DFT results

1. Pb adatom on free-standing O-doped 1H-MoTe$_2$ monolayer (one upper-face Te replaced by O), adatom site after deposition from below: r2SCAN+rVV10 net atomic charge of Pb from Bader analysis 0.17 e, Hirshfeld moment on Pb 1.36 Bohr magnetons, total spin moment of the cell 2 Bohr magnetons, closest Pb–Te distance 2.92 Å